We ran r²SCAN+D4 on Ge2As2Te5 (P-3m1) and found that its incompressibility is 37 GPa. We ran r²SCAN on Fe6CoSi (R-3m) and found that its incompressibility is 179 GPa. When Cs2HgTe (Fm-3m) is calculated with r²SCAN+rVV10, the incompressibility is 15 GPa. When BaPd2Ge (Pmmn) is calculated with r²SCAN+rVV10, the incompressibility is 64 GPa. We ran r²SCAN+rVV10 on LuBi2O4Br (P4/mmm) and found that its incompressibility is 82 GPa. When γ-Sr2GeSe4 is calculated with r²SCAN+rVV10, the incompressibility is 34 GPa. When orthorhombic K2Pd3S4 (Fddd, no. 70) is calculated with r²SCAN+rVV10, the incompressibility is 32 GPa. When trigonal MoAlSi (P3_212, no. 153) is calculated with r²SCAN, the incompressibility is 190 GPa. When NdFe4Sb12 (Im-3) is calculated with r²SCAN, the incompressibility is 76 GPa. When Hf2NbC (R-3m) is calculated with r²SCAN, the incompressibility is 156 GPa. We ran r²SCAN+rVV10 on cubic CoSbS (P2_13, no. 198) and found that its incompressibility is 125 GPa. When orthorhombic LuRuGe (Pnma, no. 62) is calculated with r²SCAN, the incompressibility is 143 GPa. When orthorhombic ScAsO3 (Pnma, no. 62) is calculated with r²SCAN, the incompressibility is 137 GPa. When CaBi2Se4 (R-3m) is calculated with r²SCAN+rVV10, the incompressibility is 36 GPa. We ran r²SCAN on hexagonal Ni3Si (P6_3/mmc, no. 194) and found that its incompressibility is 240 GPa. We ran r²SCAN on Mg2Ga2Se2S3 (P-3m1) and found that its incompressibility is 31 GPa. When rhombohedral MnZrO3 (R3c, no. 161) is calculated with r²SCAN+U, the incompressibility is 176 GPa. When Ti2NbO6 (P42/mnm) is calculated with r²SCAN+rVV10, the incompressibility is 233 GPa. When Nd2Ru3IrB4 (P-4m2) is calculated with r²SCAN, the incompressibility is 126 GPa. We ran r²SCAN on orthorhombic Ti3O5 (Cmcm, no. 63) and found that its incompressibility is 195 GPa. We ran r²SCAN on cubic Fe10GaB3 (Fm-3m, no. 225) and found that its incompressibility is 183 GPa. When RbNiCrF6 (Imma) is calculated with r²SCAN+U, the incompressibility is 57 GPa. We ran r²SCAN+U+rVV10 on monoclinic Li4Co3Ti3Sb2O16 (Cm, no. 8) and found that its incompressibility is 145 GPa. We ran r²SCAN+rVV10 on orthorhombic Sc2SeS2 (Immm, no. 71) and found that its incompressibility is 62 GPa. When ErCrO4 (I41/amd) is calculated with r²SCAN+U, the incompressibility is 148 GPa. When rhombohedral Nb3C2 (R-3m, no. 166) is calculated with r²SCAN, the incompressibility is 250 GPa. When cubic Y3MgC (Pm-3m, no. 221) is calculated with r²SCAN, the incompressibility is 70 GPa. When CsNiI3 (P63/mmc) is calculated with r²SCAN, the incompressibility is 13 GPa. We ran r²SCAN on orthorhombic Sr3Sn4 (Cmcm, no. 63) and found that its incompressibility is 37 GPa. When ZrTa3N4 (Pm-3m) is calculated with PBEsol, the incompressibility is 335 GPa. We ran r²SCAN+U+rVV10 on hexagonal Li3As (P6_3/mmc, no. 194) and found that its incompressibility is 37 GPa. We ran r²SCAN+D4 on monoclinic ordered Hf0.5Zr0.5S3 (Pm, no. 6) and found that its incompressibility is 40 GPa.